Simulation summary

* WTaTe4 [No. 35], constrained to the WTiTe4 lattice: OFR2 electronic DOS in a window of about ±0.2 eV centered on the Fermi energy 0.541 states/eV per atom
* Mo4IrRhCu2 [No. 123]: r²SCAN electronic DOS in a window of about ±0.2 eV centered on the Fermi energy 1.063 states/eV per atom
* Hf2CoNiSi4 [Pm]: HSE06 electronic DOS in a window of about ±0.2 eV centered on the Fermi energy 0.273 states/eV per atom
* SnCN2 [R-3m], on the lattice of ZnCN2: vdW-DF3-opt1 electronic DOS in a window of about ±0.2 eV centered on the Fermi energy 0.151 states/eV per atom, average Fermi velocity 6.550 10⁵ m/s
* Cr4Mo3 [No. 12], +1.5% (001) biaxial strain: r²SCAN electronic DOS in a window of about ±0.2 eV centered on the Fermi energy 0.694 states/eV per atom, E(ε) − E(0) 8.538 meV per atom, half-trace of the in-plane stress tensor (compression negative) 6.788 GPa
* A15 V3Pt [Pm-3n], +1% biaxial strain in the (001) plane: MS-PBEl electronic DOS in a window of about ±0.2 eV centered on the Fermi energy 1.366 states/eV per atom
* Ti3S4SeTe [No. 156], at 4 GPa: LAK electronic DOS in a window of about ±0.2 eV centered on the Fermi energy 0.302 states/eV per atom
* Ta3B2 [P4/mbm], +1.5% uniaxial strain along [100], other dimensions held: PBEsol electronic DOS in a window of about ±0.2 eV centered on the Fermi energy 0.272 states/eV per atom, E(ε) − E(0) 4.356 meV per atom, stress along the uniaxial loading direction (positive for tension) 7.978 GPa